Simulation summary

[HISS] monoclinic ZnGa2S2Te2 (C2): mean electron mass = 0.26 electron masses
[TPSS] orthorhombic scandium gallium aluminum nitride (ScGa2AlN4) (Pmm2): mean electron mass = 0.27 electron masses
[r2SCAN+D3(BJ)] monoclinic SbP3S2Se4 (Cm) (remark: doubtful: the gap is so narrow that the bands may be inverted): mean electron mass = 0.19 electron masses
[r2SCAN] SrCaZnBi2 (Cmc21): mean electron mass = 0.07 electron masses
[HSE06] orthorhombic potassium lithium antimonide (KLi2Sb) (Pmmn): mean electron mass = 0.27 electron masses
[OFR2] cubic niobium ruthenium phosphide (NbRuP) (F-43m): mean electron mass = 0.29 electron masses
[optB86b-vdW] monoclinic strontium tin sulfide (Sr2SnS3) (C2/c) (remark: doubtful): mean electron mass = 0.40 electron masses
[v2-sregTM] NaLi2TaO4 (C2/m) (remark: doubtful): mean electron mass = 1.06 electron masses